DFT (r2SCAN) run on SrNbB₂O₆ in P-1 finished: volume per atom = 12.0 Å^3/atom
DFT (r2SCAN) run on Ga₃Co₂Ca in P6/mmm finished: formation enthalpy = -0.26 eV atom⁻¹
DFT (r2SCAN) run on Sn₂Ti₆S in P-62m finished: ε2^inter(0.5 eV) = 52, ε2^inter(0.75 eV) = 52, ε2^inter(1 eV) = 39, ε2^inter(1.25 eV) = 29, ε2^inter(1.5 eV) = 32, ε2^inter(2 eV) = 19
DFT (r2SCAN) run on half-Heusler BiPdSc finished: n(Sc 3d) per atom summed over filled states = 1.7, Sc 3d-band center vs. VBM (occupied states) = -2.47 eV, n(Pd 4d) per atom summed over filled states = 9.3, Pd 4d-band center vs. VBM (occupied states) = -4.04 eV, n(Bi 6s) per atom summed over filled states = 1.7, Bi 6s-band center vs. VBM (occupied states) = -11.80 eV
DFT (r2SCAN) run on Al₄InPd₃La₂ in P-4m2 finished: formation enthalpy = -0.80 eV atom⁻¹
r2SCAN+rVV10 run on CdMg₃Br₈ in R-3m finished: ⟨q_Bader⟩(Mg) = 1.71 e, ⟨q_Bader⟩(Cd) = 1.08 e, ⟨q_Bader⟩(Br) = -0.78 e
r2SCAN shifted to the HSE06 gap run on Sr₃As₂O₈ in R-3m finished: ordinary-ray index of refraction at a wavelength of 589 nm = 1.78, refractive index at 589 nm for light polarized along c = 1.79
r2SCAN+rVV10 run on UNaO₃Cl in P2₁/m finished: n(Cl 3p) per atom summed over filled states = 5.4, Cl 3p-band center vs. VBM (occupied states) = -1.44 eV
hybrid DFT (HSE06) run on NbNa₃O₄ in C2/m finished: calculated band-gap energy = 5.62 eV
DFT (r2SCAN) run on InPd₃Ti₂ in P-3m1 finished: real part ε1 of the complex permittivity for 633 nm light = 1.5, dielectric loss factor ε″ at 633 nm wavelength = 14
DFT (r2SCAN) run on Al₂Ga₅Zn in P-1 finished: g(EF) = 0.33 per eV per atom
hybrid DFT (HSE06) run on SrCmN₂ in R-3m finished: calculated band-gap energy = 0.00 eV
hybrid DFT (HSE06) run on C₁₈H₁₆N₂ in P-1 finished: calculated band-gap energy = 2.88 eV
r2SCAN+U run on NpCeLi₂F₈ in I-4 finished: formation enthalpy = -3.92 eV atom⁻¹
DFT (r2SCAN) run on In₂PdHf₆ in P-62m finished: ε2^inter(0.5 eV) = 45, ε2^inter(0.75 eV) = 32, ε2^inter(1 eV) = 21, ε2^inter(1.25 eV) = 19, ε2^inter(1.5 eV) = 21, ε2^inter(2 eV) = 20
r2SCAN+rVV10 run on SbSe6IF6 in P2/c finished: n(I 5p) per atom summed over filled states = 4.8, I 5p-band center vs. VBM (occupied states) = -1.63 eV, n(F 2p) per atom summed over filled states = 5.6, F 2p-band center vs. VBM (occupied states) = -4.40 eV
r2SCAN+rVV10 shifted to the HSE06 gap run on PtC₁₀N₂H₈Cl₄ in P-1 finished: direct absorption onset at α = 1 μm⁻¹ = 3.95 eV, calculated onset energy in excess of the band gap Eg = 0.29 eV, direct absorption onset at α = 10 μm⁻¹ = 4.06 eV, direct-transition absorption coefficient α(589 nm) = 0.00 per μm, theoretical maximum power conversion efficiency of a 0.5 μm thick solar cell from direct absorption = 0.3 %
DFT (r2SCAN) run on MgHfCoNi in F-43m finished: real part ε1 of the complex permittivity for 633 nm light = -0.83, dielectric loss factor ε″ at 633 nm wavelength = 20
r2SCAN+U run on monoclinic Ni₃Nd₄O₁₀ in P2₁/c finished: spin polarization P of the electric current = 100 %
hybrid DFT (HSE06) run on Cu(HSO4)2 in P21/c finished: calculated band-gap energy = 4.14 eV
DFT (r2SCAN) run on Ga₆MnHf₂ in C2/m finished: μ_Mn = 3.00 μ_B
DFT (r2SCAN) run on GaNiCoMn in F-43m finished: reflectance at a wavelength of 450 nm = 36 %, reflectance at a wavelength of 550 nm = 52 %, reflectance at a wavelength of 633 nm = 52 %, reflectance at a wavelength of 650 nm = 50 %
DFT (r2SCAN) run on KMgCl₃·6H₂O in C2/c finished: electron DOS effective mass = 0.48 m₀, effective DOS Nc (T = 300 K) = 8.3e+18 cm⁻³, energy separation to the next conduction band = 0.83 eV, effective mass of holes = 34 m₀, hole density-of-states effective mass = 27 m₀, Nv at room temperature = 3.5e+21 cm⁻³
DFT (r2SCAN) run on Nb2InC in R3m finished: ε2^inter(3 eV) = 19, ε2^inter(5 eV) = 15
r2SCAN + spin-orbit coupling run on InBiO₃ in Pnma finished: spin splitting ΔEVB = 0.00 meV, valence-band spin-splitting coefficient α = 0.00 eV Å, spin-orbit-induced spin splitting in the conduction band = 0.00 meV, conduction-band spin-splitting constant α = 0.00 eV Å
DFT (r2SCAN) run on Sn₄Cu₄Ce₃ in Immm finished: volume per atom = 22.1 Å^3/atom
r2SCAN+rVV10 run on NbBiF₁₀ in P-1 finished: elastic stiffness C24 = 0.7 GPa, elastic stiffness C25 = -0.7 GPa, elastic stiffness C26 = -1.1 GPa, elastic stiffness C34 = 2.3 GPa, elastic stiffness C35 = -0.8 GPa, elastic stiffness C36 = 0.3 GPa
r2SCAN+rVV10 run on C₈H₆CdClN₃O₃S in P2₁ finished: avg. Bader vol. (Cd) = 15.0 Å³, avg. Bader vol. (C) = 10.6 Å³, avg. Bader vol. (O) = 16.8 Å³, avg. Bader vol. (N) = 12.6 Å³, avg. Bader vol. (H) = 5.5 Å³, avg. Bader vol. (S) = 5.1 Å³
r2SCAN + spin-orbit coupling run on Na4Mn3ZrSe8 in R-3m finished: magnetocrystalline anisotropy constant = -0.37 MJ/m³, magnetocrystalline anisotropy energy = -0.27 meV per magnetic atom, magnetic polarization J (spin only) = 0.43 T
hybrid DFT (HSE06) run on V₂Mn₂CsO₇Cl in Pma2 finished: calculated minimum direct energy gap = 3.19 eV
DFT (r2SCAN) run on ZnCuRh₆ in C2/m finished: ρλ figure of merit along the worst transport axis = 12.5 ×10⁻¹⁶ Ω m²
DFT (r2SCAN) run on CdMg₃Ac₄ in P4/mmm finished: ħω_p = 3.23 eV, RMS Fermi velocity = 3.69 ×10⁵ m/s, electrical resistivity times electron MFP = 20.6 ×10⁻¹⁶ Ω m², lowest Drude plasma frequency = 3.11 eV, plasma frequency along the direction where it is highest = 3.29 eV, ρλ product along the best axis = 18.8 ×10⁻¹⁶ Ω m²